Computed values

- NaMnI$_4$ (space group C2/m, monoclinic): r2SCAN+U+rVV10 states at the Fermi level per eV per atom of its element (Mn 3d) 0.19, states at the Fermi level per eV per atom of its element (I 5p) 0.56
- In$_2$Ti$_3$Se$_6$ (space group P$\bar{1}$, triclinic): r2SCAN meta-GGA states at the Fermi level per eV per atom of its element (In 5s) 0.050, states at the Fermi level per eV per atom of its element (In 5p) 0.024, states at the Fermi level per eV per atom of its element (Ti 3d) 0.56, states at the Fermi level per eV per atom of its element (Se 4p) 0.067
- Sr2MnPt3Si4 (space group P-4m2): r2SCAN meta-GGA states at the Fermi level per eV per atom of its element (Sr 4d) 0.34, states at the Fermi level per eV per atom of its element (Mn 3d) 0.50, states at the Fermi level per eV per atom of its element (Pt 5d) 0.24, states at the Fermi level per eV per atom of its element (Si 3p) 0.38
- RhIr$_4$ (space group I4/m, tetragonal): r2SCAN meta-GGA states at the Fermi level per eV per atom of its element (Rh 4d) 1.08, states at the Fermi level per eV per atom of its element (Ir 5d) 0.91
- PtAgAu4 (space group Cmmm): r2SCAN meta-GGA states at the Fermi level per eV per atom of its element (Pt 5d) 0.32, states at the Fermi level per eV per atom of its element (Ag 4d) 0.050, states at the Fermi level per eV per atom of its element (Au 5d) 0.088
- Ca$_5$Ir$_3$O$_{12}$ (space group P$\bar{6}$2m, hexagonal): r2SCAN meta-GGA states at the Fermi level per eV per atom of its element (Ca 3d) 0.020, states at the Fermi level per eV per atom of its element (Ir 5d) 0.58, states at the Fermi level per eV per atom of its element (O 2p) 0.090
- Ca$_2$Pd$_3$Ga$_4$Al (space group P$\bar{4}$m2, tetragonal): r2SCAN meta-GGA states at the Fermi level per eV per atom of its element (Ca 3d) 0.38, states at the Fermi level per eV per atom of its element (Pd 4d) 0.24, states at the Fermi level per eV per atom of its element (Ga 4s) 0.055, states at the Fermi level per eV per atom of its element (Ga 4p) 0.51, states at the Fermi level per eV per atom of its element (Al 3p) 0.29
- Sr$_6$NiGa (space group Amm2, orthorhombic): r2SCAN meta-GGA states at the Fermi level per eV per atom of its element (Sr 4d) 0.67, states at the Fermi level per eV per atom of its element (Ni 3d) 0.52, states at the Fermi level per eV per atom of its element (Ga 4s) 0.023, states at the Fermi level per eV per atom of its element (Ga 4p) 0.68